| Crystal | Space group | Case | Method | Remark | Result |
|---|---|---|---|---|---|
| InSbSiO6 | P312 | temperature: 300 | r2SCAN | - | lattice thermal conductivity in its best direction at 300 K by the Boltzmann equation in r2SCAN 17.06 W/(m K); mean lattice thermal conductivity with one isotope of each element at 300 K by the Boltzmann equation in r2SCAN 16.71 W/(m K); share of the heat-carrying phonons' scattering that is by four-phonon collisions at 300 K by the Boltzmann equation in r2SCAN 3.0 %; free path beyond which half of the heat is carried at 300 K by the Boltzmann equation in r2SCAN 68.0 nm; lattice thermal conductivity along a at 300 K by the Boltzmann equation in r2SCAN 17.06 W/(m K); lattice thermal conductivity along b at 300 K by the Boltzmann equation in r2SCAN 17.06 W/(m K) |
| AlW<sub>3</sub> | Fm-3m, No. 225 | - | G0W0 from r²SCAN | - | lifetime of electrons at 2 eV by G0W0 10.1 fs; inelastic mean free path of electrons at 2 eV by G0W0 5.2 nm; inelastic mean free path of electrons at 5 eV by G0W0 1.2 nm; lifetime of holes at 2 eV by G0W0 5.4 fs; inelastic mean free path of holes at 2 eV by G0W0 2.0 nm |
| CaO<sub>4</sub>Rh<sub>2</sub> | Fd-3m, No. 227 | - | HSE06 | - | computed least direct gap 3.32 eV |
| potassium metavanadate (KVO<sub>3</sub>) | Pbcm, No. 57 | temperature: 300 | Boltzmann equation in r²SCAN+rVV10 | - | mean lattice thermal conductivity in r2SCAN with dispersion forces at 300 K 1.54 W/(m K); lattice thermal conductivity in its worst direction at 300 K by the Boltzmann equation in r2SCAN 0.95 W/(m K); ratio of the best direction's lattice thermal conductivity to the worst's at 300 K by the Boltzmann equation in r2SCAN 2.25; mean width of the phonons, as a share of their frequency, at 300 K by the Boltzmann equation in r2SCAN 6.82 %; share of the lattice thermal conductivity that is tunnelling between modes at 300 K by the Boltzmann equation in r2SCAN 24.21 % |
| Ca<sub>2</sub>Ga<sub>2</sub>O<sub>5</sub> | Ima2, No. 46 | - | r2SCAN | - | electronic permittivity by r2SCAN 3.62 |
| SbSc<sub>2</sub>Te | Pmma, No. 51 | - | r²SCAN+rVV10 | - | density 5.51 g/cm³; energy above competing phases 8 meV/atom; cohesive energy 4.71 eV/atom; states at Fermi level 0.47 per eV per atom |
| Se<sub>2</sub>Te | P-3m1, No. 164 | - | HSE06 | without spin-orbit coupling | computed band gap 0.0 eV |
| Cu<sub>2</sub>Li<sub>5</sub>Si<sub>2</sub>(10-10) | P-3m1, No. 164 | - | r2SCAN | - | surface energy 0.6 J/m2 |